DFT results

| Formula | Space group | Case | Functional | Result |
|---|---|---|---|---|
| Al<sub>2</sub>PAs | R-3m | under biaxial strain of +2.4% in the (0001) plane | DFT (r2SCAN) | N(E) within ~0.2 eV of E<sub>F</sub> 0.306 states/eV per atom; E(ε) − E(0) 10.70 meV/atom; half-trace of the in-plane stress tensor (compression negative) 4.101 GPa |
| LaPdGeO | P4/nmm | - | hybrid DFT (HSE06) | N(E) within ~0.2 eV of E<sub>F</sub> 0.197 states/eV per atom |
| InPd | P63/mmc | on the lattice of InCu | r²SCAN-L | N(E) within ~0.2 eV of E<sub>F</sub> 0.354 states/eV per atom; Fermi-surface average of v<sub>F</sub> 9.052 10⁵ m/s |
| BaCo<sub>2</sub>Si<sub>2</sub> | I4/mmm | - | WC | N(E) within ~0.2 eV of E<sub>F</sub> 0.365 states/eV per atom |
| Ta<sub>3</sub>Ru | Pm-3n | - | DFT (r2SCAN) | N(E) within ~0.2 eV of E<sub>F</sub> 0.572 states/eV per atom; total-energy difference E − E_P4/mmm 12.75 meV/atom |
| PdAg<sub>3</sub> | P6<sub>3</sub>/mmc | - | LAK | N(E) within ~0.2 eV of E<sub>F</sub> 0.254 states/eV per atom |
| HfV<sub>3</sub>CN<sub>2</sub> | Imm2 | - | HSE03+SOC | N(E) within ~0.2 eV of E<sub>F</sub> 0.498 states/eV per atom |
| NbTiMo<sub>4</sub> | Cmmm | - | TM | N(E) within ~0.2 eV of E<sub>F</sub> 0.587 states/eV per atom |
| Ag<sub>2</sub>Rh<sub>5</sub> | I4/mmm | - | r²SCAN-L | N(E) within ~0.2 eV of E<sub>F</sub> 1.183 states/eV per atom |
| TiNiSi | P4/nmm | on the lattice of ZrNiSi | DFT (r2SCAN) | N(E) within ~0.2 eV of E<sub>F</sub> 0.575 states/eV per atom; free-carrier plasma energy averaged over all directions 2.270 eV; ω<sub>p</sub> (basal plane) 2.536 eV; Drude plasma frequency for light polarized along c 1.610 eV; direction-averaged ρλ 19.89 10⁻¹⁶ Ω m²; in-plane ρλ product 15.91 10⁻¹⁶ Ω m² |
| ZrNiP | P6<sub>3</sub>/mmc | - | DFT (PBEsol) | N(E) within ~0.2 eV of E<sub>F</sub> 0.574 states/eV per atom; free-carrier plasma energy averaged over all directions 4.112 eV; ω<sub>p</sub> (basal plane) 3.794 eV; Drude plasma frequency for light polarized along c 4.685 eV; direction-averaged ρλ 11.68 10⁻¹⁶ Ω m²; in-plane ρλ product 13.24 10⁻¹⁶ Ω m² |
| Ba<sub>2</sub>Li | I4/mcm | - | DFT (PBEsol) | N(E) within ~0.2 eV of E<sub>F</sub> 1.449 states/eV per atom; polycrystalline shear modulus in the Voigt-Reuss-Hill approximation 5.30 GPa; VRH Young's modulus 13.46 GPa; elastic stiffness c11 15.12 GPa; elastic stiffness c12 7.91 GPa; elastic stiffness c13 7.15 GPa |
| Ru<sub>3</sub>Al<sub>5</sub> | Amm2 | - | BEEF-vdW | N(E) within ~0.2 eV of E<sub>F</sub> 0.728 states/eV per atom |
| Cr<sub>3</sub>Si | Pm-3n | under biaxial strain of -3.6% in the (110) plane | rSCAN | N(E) within ~0.2 eV of E<sub>F</sub> 0.624 states/eV per atom |
| TiTaMo<sub>2</sub> | F-43m | - | TPSS | N(E) within ~0.2 eV of E<sub>F</sub> 1.105 states/eV per atom; Fermi-surface average of v<sub>F</sub> 5.158 10⁵ m/s |
| Cr2MoFe | Fm-3m | on the lattice of V2MoFe | PBEsol+SOC | N(E) within ~0.2 eV of E<sub>F</sub> 1.180 states/eV per atom; maximum site-projected spin moment 2.122 μB; magnitude of the largest atomic orbital magnetic moment 0.058 μB |